Calculated properties

(001)-oriented CaCu4Cd2 surface (space group I4/mmm) by DFT (r2SCAN) → surface energy γ 0.99 J m⁻²
stishovite (silica) by hybrid DFT (HSE06) → maximum directional lattice thermal conductivity κ_lat at room temperature with the HSE06 hybrid functional 125.69 W/m-K